cubic Ni2Zn3Ge (space group Fd-3m) by r2SCAN → superconducting Tc for a Coulomb pseudopotential of 0.10 0.17 K, superconducting Tc for a Coulomb pseudopotential of 0.16 0.00 K